{"formula": "AlW3Mo4", "sg": "P2", "case": "+3.6% shear strain between [010] and [100]", "xc": "PET-MAD-S 1.6 (machine-learned potential)", "E_strain [meV/atom]": 6.359, "shear stress [GPa]": 3.650}
{"formula": "Nb2CrSi6", "sg": "C222", "xc": "MACE-MPA-0 (machine-learned potential)", "average volume per atom [Å³ per atom]": 14}
{"formula": "CoAg2Al", "sg": "P3m1", "case": "at 5 GPa", "xc": "LDA (VWN)", "remark": "doubtful", "magnetic moment per atom [μ_B/atom]": 0.2}
{"formula": "SiPb", "sg": "Fm-3m", "xc": "CHGNet 0.3.0 (machine-learned potential)", "average volume per atom [Å³ per atom]": 27}
{"formula": "spinel sodium tungstate", "xc": "WC", "computed electronic band gap [eV]": 4.8}
{"formula": "CuIn", "sg": "R-3m", "xc": "GGA-PBEsol", "ΔEf [eV/atom]": 0.2}
{"formula": "K2Zn6O7", "sg": "P42/mnm", "xc": "GGA-PBEsol", "remark": "doubtful: the cells may differ in a second way, such as a distortion that only some of them made, so their differences needn't come from the stated change", "computed minimum direct energy gap [eV]": 0.796}
{"formula": "InAlN2", "sg": "P3m1", "xc": "SevenNet-0 (machine-learned potential)", "remark": "without LO-TO splitting", "highest phonon wavenumber at q = 0 (without LO–TO splitting) [1/cm]": 666}